Calculated properties

Crystal; Symmetry; System; Method; Remark; Result
Ag5 Au4 In1; #12; (1 0 0)-oriented surface, 21.7 Å slab; HSE12; doubtful: the k-mesh, or the interpolation on it, may be too coarse; workfunction 4.34 eV
Ni5Si2; Cccm; (110) surface, 10.0 Å film; DFT-r2SCAN; -; "mean nearest-neighbour (NN) spacing 2.291 angstrom; z_max − z_min of the slab's atomic positions 9.039 angstrom; separation of the closest pair of atoms 2.237 angstrom"
Al1 C1 Mo1 Ti1; #186; neutral molybdenum monovacancy (V_Mo), 32-atom supercell, referenced to the pure elements; optB88-vdW; doubtful: it includes the strain energy of another functional's geometry; defect formation energy 3.20 eV
P1 Pd6 Sb2; #189; (10-10)-oriented surface, 12.0 Å slab; DFT-HSE06; doubtful: it includes the strain energy of another functional's geometry; E_surf 0.68 J m⁻²
RbNaHg2Br6; R-3; Ga substituting for Hg, 1 in 8; DFT-HSE06; -; "computed width of the largest electronic gap close to EF 2.023 eV; net magnetic moment of the simulation cell (spin only) 1 Bohr magnetons; maximum atom-resolved spin moment 0.397 Bohr magnetons"
Ba1 Bi3 Ti1; #194; (10-10)-oriented surface, 13.0 Å slab; DFT-PBEsol; -; workfunction 3.69 eV
ordered Zr0.8Ti0.2N; #87; (1 1 0)-oriented surface, 5.0 Å slab; DFT-PBEsol; -; D(E) averaged from about 0.2 eV below to about 0.2 eV above EF 0.464 states/eV per atom
ordered Sc0.125In0.875N; #12; carbon substitutional on nitrogen (C_N) (site 1 of 4), 1 out of 16; r2SCAN+rVV10; -; substitutional energy 3.45 eV